Calculated properties

Task: estimate the r2SCAN-D4//ωB97X-D3(BJ) result for the gas-phase dissociative ionization e⁻ + SnMe(NMe2)3 → Sn(NMe2)3 + CH3⁺ + 2 e⁻ (remark: not checked against measurements).
Answer: thermodynamic threshold (T = 0 K) 12.33 eV

Task: estimate the r2SCAN-D4//ωB97X-D3(BJ) result for the gas-phase dissociative electron attachment e⁻ + TiCl(OEt) → Ti(OEt) + Cl⁻ (remark: not checked against measurements; a ground state's spin is unsure).
Answer: thermodynamic threshold (T = 0 K) 1.73 eV

Q: What does r2SCAN-D4//ωB97X-D3(BJ) give for the gas-phase dissociative ionization e⁻ + RuMe3 → RuMe2⁺ + CH3 + 2 e⁻ (remark: not checked against measurements)?
A: The thermodynamic threshold (T = 0 K) is 9.62 eV.

Q: What does r2SCAN-D4//ωB97X-D3(BJ) give for the gas-phase dissociative electron attachment e⁻ + SiMe3(NHMe) → SiMe3⁻ + NHMe (remark: not checked against measurements)?
A: The thermodynamic threshold (T = 0 K) is 3.32 eV.

Task: estimate the ωB97M-V//ωB97X-D3(BJ) result for the gas-phase dissociative electron attachment e⁻ + In(tBu)2 → In(tBu) + tBu⁻ (remark: not checked against measurements).
Answer: thermodynamic threshold (T = 0 K) 0.86 eV

Task: estimate the PBE0-D3(BJ)//ωB97X-D3(BJ) result for the gas-phase ion-pair formation e⁻ + NHEt → NEt⁺ (rearranged) + H⁻ + e⁻ (parent molecule: ethylaminyl radical) (remark: not checked against measurements).
Answer: thermodynamic threshold (T = 0 K) 9.87 eV

Task: estimate the ωB97M-V//ωB97X-D3(BJ) result for the gas-phase ion-pair formation e⁻ + GeMe2(tBu) → GeMe2⁻ + tBu⁺ + e⁻ (remark: not checked against measurements).
Answer: thermodynamic threshold (T = 0 K) 7.80 eV

Q: What does r2SCAN-D4//ωB97X-D3(BJ) give for the gas-phase dissociative electron attachment e⁻ + RhCl → Rh⁻ + Cl (remark: not checked against measurements; an atom's spin-orbit lowering may be too small)?
A: The thermodynamic threshold (T = 0 K) is 2.56 eV.

Q: What does r2SCAN-D4//ωB97X-D3(BJ) give for the gas-phase dissociative ionization e⁻ + Rh(SiH3)(CO)3 → Rh(SiH3)(CO)2⁺ + CO + 2 e⁻ (remark: not checked against measurements)?
A: The thermodynamic threshold (T = 0 K) is 9.57 eV.

Task: estimate the PBE0-D3(BJ)//ωB97X-D3(BJ) result for electron-impact cracking of TiF4(AsH3) gas to TiF4⁺ + AsH3 + 2e⁻ (remark: not checked against measurements).
Answer: thermodynamic threshold (T = 0 K) 14.45 eV

Task: estimate the ωB97M-V//ωB97X-D3(BJ) result for the gas-phase dissociative ionization e⁻ + InMe3(NMe3) → InMe2(NMe3) + CH3⁺ + 2 e⁻ (remark: not checked against measurements).
Answer: thermodynamic threshold (T = 0 K) 12.63 eV

Q: What does ωB97M-V//ωB97X-D3(BJ) give for the gas-phase ion-pair formation e⁻ + Re(O)Me → ReMe⁺ + O⁻ + e⁻ (remark: not checked against measurements; includes a large, rough spin-orbit shift)?
A: The thermodynamic threshold (T = 0 K) is 12.14 eV.

Q: What does B2GP-PLYP-D3(BJ)//ωB97X-D3(BJ) give for electron ionization of gaseous Fe(CO)4(OH2) with neutral loss of Fe(CO)4 to leave H2O⁺ and 2 free electrons (remark: not checked against measurements; the double hybrid and the other functionals disagree; a ground state's spin is unsure; spin-contaminated)?
A: The thermodynamic threshold (T = 0 K) is 14.01 eV.

Q: What does r2SCAN-D4//ωB97X-D3(BJ) give for dissociative electron attachment to gas-phase RuCl2Br2 yielding RuCl2Br⁻ + Br (remark: not checked against measurements)?
A: The thermodynamic threshold (T = 0 K) is -1.22 eV.

Q: What does B2GP-PLYP-D3(BJ)//ωB97X-D3(BJ) give for dissociative ionization of gaseous ZrCl(OH)2 into Zr(OH)2 + Cl⁺ + 2 e⁻ by electron impact (remark: not checked against measurements; a ground state's spin is unsure)?
A: The thermodynamic threshold (T = 0 K) is 18.38 eV.

Q: What does ωB97M-V//ωB97X-D3(BJ) give for electron-impact cracking of Pd(CO)3 gas to Pd(CO)2⁺ + CO + 2e⁻ (remark: not checked against measurements; far from the other functionals)?
A: The thermodynamic threshold (T = 0 K) is 8.83 eV.

Task: estimate the ωB97M-V//ωB97X-D3(BJ) result for the gas-phase dissociative electron attachment e⁻ + CF2ClCF2Cl → CF2ClCFCl⁻ (as loosely held pieces) + F (parent molecule: 1,2-dichlorotetrafluoroethane) (remark: not checked against measurements).
Answer: thermodynamic threshold (T = 0 K) 2.39 eV

Q: What does r2SCAN-D4//ωB97X-D3(BJ) give for the gas-phase dissociative electron attachment e⁻ + nacnac → CH3NCCHC(CH3)NCH3⁻ + CH3 (parent molecule: the neutral radical of the N,N'-dimethyl-2,4-pentanediiminato ligand) (remark: not checked against measurements)?
A: The thermodynamic threshold (T = 0 K) is 1.36 eV.

Q: What does B2GP-PLYP-D3(BJ)//ωB97X-D3(BJ) give for the gas-phase ion-pair formation e⁻ + GaMe3(OMe2) → GaMe3⁻ + Me2O⁺ + e⁻ (remark: not checked against measurements)?
A: The thermodynamic threshold (T = 0 K) is 10.57 eV.

Q: What does PBE0-D3(BJ)//ωB97X-D3(BJ) give for the gas-phase dissociative ionization e⁻ + Htfac → CH3C(O)CHCCF3 + OH⁺ + 2 e⁻ (parent molecule: trifluoroacetylacetone (enol))?
A: The thermodynamic threshold (T = 0 K) is 18.09 eV.

Task: estimate the r2SCAN-D4//ωB97X-D3(BJ) result for the gas-phase dissociative ionization e⁻ + NbCl4(NHMe) → NbCl4 + NHMe⁺ (rearranged) + 2 e⁻ (remark: not checked against measurements).
Answer: thermodynamic threshold (T = 0 K) 8.81 eV

Task: estimate the B2GP-PLYP-D3(BJ)//ωB97X-D3(BJ) result for the dipolar dissociation (DD) channel e⁻ + SeOCl2 → O⁻ + [SeCl2]⁺ + e⁻ (gas phase) (remark: not checked against measurements).
Answer: thermodynamic threshold (T = 0 K) 11.49 eV

Q: What does B2GP-PLYP-D3(BJ)//ωB97X-D3(BJ) give for dissociative electron attachment to gas-phase AlH(CF3) yielding H⁻ and Al(CF3) (remark: not checked against measurements)?
A: The thermodynamic threshold (T = 0 K) is 1.33 eV.

Q: What does ωB97M-V//ωB97X-D3(BJ) give for the gas-phase dissociative electron attachment e⁻ + AlH2(NEt2) → AlH(NEt2)⁻ + H (remark: not checked against measurements)?
A: The thermodynamic threshold (T = 0 K) is 2.56 eV.